DFT results

Calculations on PbBiCuO2Se [P4/nmm] (orbitals: Bi Cu O Pb Se) with r²SCAN+rVV10 yield an O p-orbital character of the VBM in the freestanding monolayer of 4 %, a monolayer VBM Pb(s) fraction of 0.00 %, a Pb p-orbital character of the VBM in the freestanding monolayer of 0.00 %, a monolayer VBM Se(s) fraction of 1 %, a Se p-orbital character of the VBM in the freestanding monolayer of 43 % and a Bi s-orbital character of the CBM in the freestanding monolayer of 3 %.